First-principles data

At the r2SCAN+rVV10 with the gap of HSE06, with independent particles level, BaCdSe2 (space group Pnma) (gap: HSE06, wavelength: 2000, pitch: 900, height: 1000) shows a n (film, λ = 2000 nm) of 2.50 and an optical constant k of the film at 2000 nm of 0.00.